Calculated properties

MACE-MPA-0 (machine-learned potential) predicts that PdCoTi2 [#123] has a wavenumber of the lowest-lying optical phonon at the Brillouin zone centre (negative if imaginary) of 78.66 cm^-1.